Simulation summary

With r²SCAN, we obtain for BaAuGa3 [I4mm] an electric field gradient (EFG) V$_{zz}$ at gold nuclei of -5.18 ×10²¹ V/m² and a quadrupole asymmetry parameter for gold of 0.00. With r²SCAN, we obtain for AuNi$_{2}$Sc$_{2}$ [No. 127] an electric field gradient (EFG) V$_{zz}$ at gold nuclei of 33.7 ×10²¹ V/m², a quadrupole asymmetry parameter for gold of 0.00, an absolute value of the nuclear quadrupole coupling constant of gold of 446 MHz and a highest Au NQR frequency of 223 MHz. Calculations on SrIr2As2 [I4/mmm] with r²SCAN yield an electric field gradient (EFG) V$_{zz}$ at iridium nuclei of 5.12 ×10²¹ V/m² and a quadrupole asymmetry parameter for iridium of 0.00. Calculations on NiPd$_{5}$Se [No. 123] with r²SCAN yield an electric field gradient (EFG) V$_{zz}$ at nickel nuclei of 4.27 ×10²¹ V/m², a quadrupole asymmetry parameter for nickel of 0.43, an absolute value of the nuclear quadrupole coupling constant of nickel of 16.7 MHz, a highest Ni NQR frequency of 8.61 MHz, an electric field gradient (EFG) V$_{zz}$ at selenium nuclei of -0.84 ×10²¹ V/m² and a quadrupole asymmetry parameter for selenium of 0.19. Calculations on IrRhY$_{4}$ [No. 15] with r²SCAN yield an electric field gradient (EFG) V$_{zz}$ at iridium nuclei of 18.9 ×10²¹ V/m², a quadrupole asymmetry parameter for iridium of 0.69, an absolute value of the nuclear quadrupole coupling constant of iridium of 372 MHz and a highest Ir NQR frequency of 200 MHz. Calculations on Ir$_{3}$SiZn$_{2}$ [No. 65] with r²SCAN yield an electric field gradient (EFG) V$_{zz}$ at silicon nuclei of -0.39 ×10²¹ V/m² and a quadrupole asymmetry parameter for silicon of 0.75. With r²SCAN, we obtain for GeIrMg$_{2}$ [No. 194] an electric field gradient (EFG) V$_{zz}$ at iridium nuclei of -7.08 ×10²¹ V/m² and a quadrupole asymmetry parameter for iridium of 0.00. Calculations on Al$_{3}$Ca$_{3}$Pt [No. 12] with r²SCAN yield an electric field gradient (EFG) V$_{zz}$ at platinum nuclei of -15.0 ×10²¹ V/m² and a quadrupole asymmetry parameter for platinum of 0.20. With r²SCAN, we obtain for IrCu2Zn8 [Immm] an electric field gradient (EFG) V$_{zz}$ at iridium nuclei of -7.63 ×10²¹ V/m², a quadrupole asymmetry parameter for iridium of 0.32, an absolute value of the nuclear quadrupole coupling constant of iridium of 150 MHz and a highest Ir NQR frequency of 76.5 MHz. With r²SCAN, we obtain for CrIrNiRh [No. 25] an electric field gradient (EFG) V$_{zz}$ at iridium nuclei of 10.3 ×10²¹ V/m² and a quadrupole asymmetry parameter for iridium of 0.26. Calculations on SrNb2Ir2 [I4/mmm] with r²SCAN yield an electric field gradient (EFG) V$_{zz}$ at iridium nuclei of -28.7 ×10²¹ V/m², a quadrupole asymmetry parameter for iridium of 0.00, an absolute value of the nuclear quadrupole coupling constant of iridium of 567 MHz and a highest Ir NQR frequency of 283 MHz. Calculations on Au$_{2}$SbTe$_{2}$ [No. 164] with r2SCAN+rVV10 yield an electric field gradient (EFG) V$_{zz}$ at gold nuclei of 6.06 ×10²¹ V/m², a quadrupole asymmetry parameter for gold of 0.00, an absolute value of the nuclear quadrupole coupling constant of gold of 80.2 MHz and a highest Au NQR frequency of 40.1 MHz. Calculations on Ba$_{4}$PtZn$_{3}$ [No. 25] with r²SCAN yield an electric field gradient (EFG) V$_{zz}$ at platinum nuclei of -17.3 ×10²¹ V/m² and a quadrupole asymmetry parameter for platinum of 0.78. Calculations on Au$_{5}$Cu$_{2}$Pt [No. 55] with r²SCAN yield an electric field gradient (EFG) V$_{zz}$ at platinum nuclei of -5.77 ×10²¹ V/m² and a quadrupole asymmetry parameter for platinum of 0.23. Calculations on ZrIrGa [Pnma] with r²SCAN yield an electric field gradient (EFG) V$_{zz}$ at iridium nuclei of 24.2 ×10²¹ V/m² and a quadrupole asymmetry parameter for iridium of 0.67. Calculations on RaFeOsO6 [P312] with r2SCAN+U yield an electric field gradient (EFG) V$_{zz}$ at radium nuclei of -0.099 ×10²¹ V/m², an electric field gradient (EFG) V$_{zz}$ at osmium nuclei of -50.8 ×10²¹ V/m² and a quadrupole asymmetry parameter for osmium of 0.00. With r²SCAN, we obtain for Ni$_{2}$Pd$_{2}$Zn$_{3}$ [No. 166] an electric field gradient (EFG) V$_{zz}$ at nickel nuclei of 0.07 ×10²¹ V/m², a quadrupole asymmetry parameter for nickel of 0.00, an absolute value of the nuclear quadrupole coupling constant of nickel of 0.291 MHz and a highest Ni NQR frequency of 0.146 MHz. Calculations on GaHfIrRh [No. 119] with r²SCAN yield an electric field gradient (EFG) V$_{zz}$ at iridium nuclei of 9.86 ×10²¹ V/m², a quadrupole asymmetry parameter for iridium of 0.00, an absolute value of the nuclear quadrupole coupling constant of iridium of 195 MHz and a highest Ir NQR frequency of 97.3 MHz. With r²SCAN, we obtain for AgAu2O4 [I41/a] an electric field gradient (EFG) V$_{zz}$ at silver nuclei of -5.55 ×10²¹ V/m², an electric field gradient (EFG) V$_{zz}$ at gold nuclei of 11.1 ×10²¹ V/m², a quadrupole asymmetry parameter for gold of 0.46, an absolute value of the nuclear quadrupole coupling constant of gold of 147 MHz and a highest Au NQR frequency of 76.1 MHz. Calculations on Al$_{9}$Pt$_{2}$Sr [No. 141] with r²SCAN yield an electric field gradient (EFG) V$_{zz}$ at platinum nuclei of 9.14 ×10²¹ V/m² and a quadrupole asymmetry parameter for platinum of 0.62. With r²SCAN, we obtain for AuCu$_{4}$Ga$_{2}$ [No. 71] an electric field gradient (EFG) V$_{zz}$ at gold nuclei of -14.4 ×10²¹ V/m², a quadrupole asymmetry parameter for gold of 0.76, an absolute value of the nuclear quadrupole coupling constant of gold of 191 MHz and a highest Au NQR frequency of 104 MHz. With r²SCAN, we obtain for AgAu$_{4}$Mg$_{2}$Pd [No. 123] an electric field gradient (EFG) V$_{zz}$ at gold nuclei of 6.71 ×10²¹ V/m², a quadrupole asymmetry parameter for gold of 0.94, an absolute value of the nuclear quadrupole coupling constant of gold of 88.8 MHz and a highest Au NQR frequency of 50.5 MHz. Calculations on Ca$_{2}$Ir$_{2}$Sn [No. 15] with r²SCAN yield an electric field gradient (EFG) V$_{zz}$ at iridium nuclei of -14.5 ×10²¹ V/m² and a quadrupole asymmetry parameter for iridium of 0.69. With r2SCAN+rVV10, we obtain for AuFr$_{2}$I$_{5}$ [No. 107] an electric field gradient (EFG) V$_{zz}$ at gold nuclei of 4.97 ×10²¹ V/m², a quadrupole asymmetry parameter for gold of 0.00, an absolute value of the nuclear quadrupole coupling constant of gold of 65.8 MHz and a highest Au NQR frequency of 32.9 MHz.